Simulation summary

According to DFT-HSE06, Hf3SnO8 (I-42m, no. 121) (ε_biax = +3.6% in the (001) plane, all other strains zero) has a calculated minimum direct band gap of 4.901 eV. At the DFT-r2SCAN level, Sr2ZnTe2F2 (P-4m2, no. 115) (+2.4% equibiaxial strain in (100)) shows a calculated minimum direct band gap of 1.930 eV. According to HISS, AlB5P5As (Pm, no. 6) ([010] axis strained uniaxially by +2%) has a calculated minimum direct band gap of 1.143 eV, a strain energy per atom of 5.165 meV atom⁻¹ and a longitudinal stress in uniaxial tension (+) or compression (−) of 6.206 GPa. According to HSEsol, BNbO4 (F-43m) (-1% biaxial strain in the (001) plane) has a calculated minimum direct band gap of 6.274 eV. At the DFT-PBEsol level, YAlN2 (I-42d) shows a calculated minimum direct band gap of 2.841 eV. At the DFT (LDA) level, MgCd2HgSe4 (Amm2, no. 38) shows a calculated minimum direct band gap of 0.208 eV. At the DFT-PBEsol level, AgSeO3 (P21/m, no. 11) shows a calculated minimum direct band gap of 0.733 eV. According to DFT-HSE06, Rb2HfBr6 (I4/m) has a calculated minimum direct band gap of 4.371 eV. According to mTASK, Hg3NI3 (Pm, no. 6) has a calculated minimum direct band gap of 0.547 eV. Experiment gives unstrained BaMoO4 (scheelite, I41/a) an optical gap of 4.3 eV (powder, solid-state synthesis at 900 C, crystallite size 154 nm, UV-Vis absorption). According to DFT-HSE06, scheelite-type barium molybdate (I41/a, no. 88) ([100] axis strained uniaxially by +1.6%) has a calculated minimum direct band gap of 5.566 eV. At the DFT-HSE06 level, Na2ThAs2 (P-3m1, no. 164) (+1.2% equibiaxial strain in (11-20)) shows a calculated minimum direct band gap of 2.103 eV, a strain energy per atom of 2.076 meV atom⁻¹ and a mean in-plane stress (negative in compression) of 1.033 GPa. According to DFT-HSE06, SrYNO (P4/mmm) has a calculated minimum direct band gap of 1.646 eV. At the HLE17 level, AgGa2SbSe2 (I-4m2) (on the lattice of AgGa2AsSe2) shows a calculated minimum direct band gap of 0.217 eV. At the GLLB-SC level, magnesium cyanamide (R-3m, no. 166) ([0001] axis strained uniaxially by -1%) shows a calculated minimum direct band gap of 7.270 eV. At the rVV10 level, Y2CBr2 (R-3m, no. 166) (under +1.2% shear between [11-20] and [0001]) shows a calculated minimum direct band gap of 0.899 eV. According to MN12-SX, Sr2AuSb (Amm2, no. 38) has a calculated minimum direct band gap of 0.388 eV. According to B1WC, NaLuO2 (P63/mmc, no. 194) ([1-100] axis strained uniaxially by +2%) has a calculated minimum direct band gap of 4.901 eV. According to DFT-HSE06, K2Mg2PAs (P4mm, no. 99) has a calculated minimum direct band gap of 2.261 eV. At the DFT (LDA) level, Ag2PbSnCl6 (R3) shows a calculated minimum direct band gap of 2.662 eV. According to PBE0, Ba2Mg2P2O (I4/mmm, no. 139) has a calculated minimum direct band gap of 1.814 eV. At the DFT-HSE06 level, Cs2CdZnP2 (P-6m2, no. 187) shows a calculated minimum direct band gap of 0.867 eV. At the DFT-HSE06 level, In5AlSb6 (P3m1) shows a calculated minimum direct band gap of 0.561 eV. At the mTASK level, KTaAs2 (I-42d, no. 122) (+0.8% equibiaxial strain in (001)) shows a calculated minimum direct band gap of 1.185 eV. According to DFT-HSE06, Cu2CdSiSe4 (Pmn21, no. 31) (under +6.75% shear between [100] and [001]) has a calculated minimum direct band gap of 1.521 eV, a strain energy per atom of 7.249 meV atom⁻¹ and a shear stress τ of 1.503 GPa. According to CAM-B3LYP, Pb4CdSTe4 (R-3m, no. 166) (P = 6 GPa) has a calculated minimum direct band gap of 3.086 eV. At the optB88-vdW level, ZnGa4P4S (R3m, no. 160) (+1% equibiaxial strain in (11-20)) shows a calculated minimum direct band gap of 1.505 eV. According to evGW0@PBEsol, TlInSeCl6 (I-4, no. 82) (at the lattice parameters of TlInSeBr6) has a calculated minimum direct band gap of 4.603 eV. At the LDA (VWN) level, Ga2Al2PAs3 (Fmm2, no. 42) (+1.5% equibiaxial strain in (001)) shows a calculated minimum direct band gap of 0.950 eV. At the DFT-HSE06 level, Mg6CdO7 (Immm, no. 71) shows a calculated minimum direct band gap of 4.730 eV. According to r2SCAN+D3(BJ), Zn4S2SeTe (Pm) (-0.8% uniaxial strain along [100]) has a calculated minimum direct band gap of 1.495 eV. When unstrained CdSe (P63mc) is measured, the band gap is 1.8 eV (295 K). At the DFT-HSE06 level, wurtzite CdSe (P63mc) (+1.6% biaxial strain in the (11-20) plane, other dimensions held) shows a calculated minimum direct band gap of 1.432 eV. According to GW (G0W0@r2SCAN), HgZn7S6Te2 (P3m1, no. 156) (+1% equibiaxial strain in (0001)) has a calculated minimum direct band gap of 1.234 eV.